Simulation summary

O8 P2 Rb1 W1 in P21/c was studied in r2SCAN+U, where its onset of opposite-spin states below the top of the valence band equals 1.91 eV and its opposite-spin conduction band edge above the CBM equals 0.44 eV.
Within r2SCAN, Ag3 F4 in I4/mmm is found to have a magnetic moment of 0.14 Bohr magnetons per atom.
Ge2 La5 Ru3 in I213 was studied in r2SCAN (remark: metallic, and in good metals electrons carry most of the heat), where its Pugh ratio (K/G) equals 3.25, its longitudinal sound velocity vL equals 3.77 km/s, its shear sound velocity equals 1.76 km/s, its Debye velocity equals 1.98 km/s, its Debye temperature equals 204 K and its lower limit of lattice thermal conductivity equals 0.48 W m-1 K-1.
Within r2SCAN+rVV10, Na2 Pa2 Se6 Zr1 in C2/m is found to have a Zr NQCC (absolute value) of 10.0 MHz and a highest pure quadrupole resonance frequency of zirconium of 2.77 MHz.
Within r2SCAN, LiMnP in P4/nmm is found to have a Mn NQCC (absolute value) of 20.2 MHz, a highest pure quadrupole resonance frequency of manganese of 6.07 MHz, an electric field gradient (EFG) Vzz at phosphorus nuclei of -1.96 ×10²¹ V/m² and an EFG asymmetry (P) of 0.00.
CoRh2IrO8 in P2/m was studied in r2SCAN+U, where its stiffness matrix element C11 equals 295 GPa, its stiffness matrix element C12 equals 164 GPa, its stiffness matrix element C13 equals 233 GPa, its stiffness matrix element C22 equals 538 GPa, its stiffness matrix element C23 equals 166 GPa and its stiffness matrix element C33 equals 298 GPa.
Ga3 Ni1 Ta2 in P63/mmc was studied in r2SCAN, where its stiffness matrix element C11 equals 329 GPa, its stiffness matrix element C12 equals 111 GPa, its stiffness matrix element C13 equals 115 GPa, its stiffness matrix element C33 equals 387 GPa and its stiffness matrix element C44 equals 114 GPa.
Ga1 Mg4 Pd5 in P4/mmm was studied in r2SCAN, where its ε2^inter(3 eV) equals 6.6 and its ε2^inter(5 eV) equals 5.3.
Mn2O(PO4) in C2/c was studied in r2SCAN+U, where its Mn 3d orbital occupancy per atom equals 5.0, its mean energy of the filled manganese 3d states measured from the valence band edge equals -3.14 eV, its P 3p orbital occupancy per atom equals 1.0, its mean energy of the filled phosphorus 3p states measured from the valence band edge equals -6.54 eV, its O 2p orbital occupancy per atom equals 5.1 and its mean energy of the filled oxygen 2p states measured from the valence band edge equals -4.18 eV.
Within r2SCAN, C1 Sb1 Sc4 Si1 in Cmcm is found to have a Sc 3d projected DOS at the Fermi level (states/eV per Sc atom) of 1.08, a Si 3p projected DOS at the Fermi level (states/eV per Si atom) of 0.094, a C 2p projected DOS at the Fermi level (states/eV per C atom) of 0.049, a Sb 5s projected DOS at the Fermi level (states/eV per Sb atom) of 0.007 and a Sb 5p projected DOS at the Fermi level (states/eV per Sb atom) of 0.048.
Within r2SCAN+rVV10, Na1 Se8 Tl2 U3 in R3m is found to have a N(EF) of 0.13 per eV per atom.
Within r2SCAN, U2RuPt3Si4 in P-4m2 is found to have a U 6d projected DOS at the Fermi level (states/eV per U atom) of 0.28, a U 5f projected DOS at the Fermi level (states/eV per U atom) of 0.78, a Ru 4d projected DOS at the Fermi level (states/eV per Ru atom) of 0.23, a Pt 5d projected DOS at the Fermi level (states/eV per Pt atom) of 0.078 and a Si 3p projected DOS at the Fermi level (states/eV per Si atom) of 0.099.
Within r2SCAN, Cl1 H2 O2 Pu1 in P21/m is found to have an enthalpy of formation of -2.14 eV/atom.
C1 Ge2 Mo2 Y2 in C2/m was studied in r2SCAN, where its stiffness matrix element C46 equals 4.8 GPa.
Within HSE06, Li1 O8 Os2 Tl1 in C2/m is found to have a calculated E_gap of 1.11 eV.
S4 Y3 in C2/m was studied in r2SCAN, where its reflectance dip wavelength equals 650 nm and its reflectance at the dip minimum equals 7 %.
CePdSb in P63/mmc was studied in r2SCAN, where its magnitude of ms(Ce) with SOC equals 1.04 Bohr magnetons.
Within r2SCAN+U+rVV10, Br7 Se1 Ti3 in P3 is found to have a cell volume per atom of 27.0 Å³ per atom.
Ba1 F5 Sc1 in Immm was studied in r2SCAN, where its Bader volume averaged over Ba sites equals 26.1 Å3, its Bader volume averaged over Sc sites equals 8.2 Å3 and its Bader volume averaged over F sites equals 17.8 Å3.
Li6 O7 Rh2 in P-1 was studied in r2SCAN, where its conduction-band effective mass 6° off the bc-plane normal equals 2.5 mₑ and its electron effective mass at 8° from the b axis equals 12 mₑ.
Hf2 N2 O1 in P1 was studied in r2SCAN shifted to the HSE06 gap, where its static index of refraction (electronic only) equals 2.52, its optical permittivity ε_opt equals 6.35, its real part of the complex refractive index at 589 nm equals 2.63, its optical anisotropy Δn in the long-wavelength limit equals 0.142, its 589 nm birefringence equals 0.168 and its Vd equals 18.
Within r2SCAN, Cu4 Ti1 Zn5 in P4/mmm is found to have a shortest Cu–Zn bond length of 2.53 Å and a shortest Ti–Zn bond length of 2.77 Å.
Within r2SCAN+rVV10, As2 Sb1 Sn1 in Cm is found to have an unscreened plasma frequency of 7.52 eV, an rms band velocity at the Fermi level of 12.2 ×10⁵ m/s, a product of electrical resistivity ρ and carrier mean free path λ of 11.1 ×10⁻¹⁶ Ω m², a min. plasma freq. of 2.78 eV, a Drude plasma energy (maximum over directions) of 9.17 eV and a figure of merit ρλ along the optimal transport axis of 7.51 ×10⁻¹⁶ Ω m².
Within r2SCAN+rVV10, K1 Np1 S2 in R-3m is found to have a calculated E_gap of 0.51 eV.